First-principles data

PBEsol gives KMgPO4(0001) surface (space group P63) (remark: may be polar) a surface energy of 0.60 J/m2.
r2SCAN predicts that MgNi (space group Fd-3m) has a density of 4.67 g/cm³, an energy above competing phases of 8 meV/atom, a cohesive energy of 3.32 eV/atom and a states at Fermi level of 0.72 per eV per atom.